Formula  Symmetry  System  Theory  Result  observed
orthorhombic Ca₂Zn₄AlSn₃  C222  -  DFT-r2SCAN  electronic density of states near the Fermi level (within about 0.4 eV) 0.252 states/eV per atom  -
cubic Rh₂NiAl  Fm-3m  substitutional gold on the nickel site, 1 out of 8  DFT-PBEsol  electronic density of states near the Fermi level (within about 0.4 eV) 1.051 states/eV per atom; spin polarisation near the Fermi level -33.88 %; total spin magnetic moment of the cell 12.14 μ_B; maximum site-projected spin moment 0.890 μ_B  -
tetragonal GeS₂  I-42d  substitutional bromine on the sulfur site, 1 out of 32  DFT-HSE06  theoretical maximum gap around the Fermi energy 2.045 eV; theoretical energy gap between occupied and unoccupied states 0.928 eV; total spin magnetic moment of the cell 1 μ_B; maximum site-projected spin moment 0.124 μ_B  undoped GeS2 (phase not stated): band gap 3.4 eV
inverse spinel NiMn₂O₄  Imma  neutral nickel monovacancy, cell size N_atoms = 28  B3PW91  theoretical maximum gap around the Fermi energy 1.359 eV; theoretical energy gap between occupied and unoccupied states 1.359 eV; total spin magnetic moment of the cell 0.000 μ_B; maximum site-projected spin moment 4.365 μ_B  -
α-cristobalite GeO₂  P4₁2₁2  (101) surface, 8.2 Å thick film  DFT-r2SCAN  ionization potential 8.90 eV  -
tetragonal GdCo₉Si₂  I4₁/amd  -  DFT-PBEsol  ΔEf -0.34 eV per atom  -
monoclinic Hf₂RuSi₂  C2/m  (010) surface, 4.0 Å thick film  DFT-HSE06  theoretical band gap 0.00 eV  -
orthorhombic Nb₅Si₃  Fmmm  substitutional strontium on the niobium site (site 1 of 3), 1 out of 20  DFT-PBEsol  electronic density of states near the Fermi level (within about 0.4 eV) 0.442 states/eV per atom  -